Calculations on Li2Hf2CN2 [R-3m] with r2SCAN yield a ΔE_f of -1.26 eV per atom.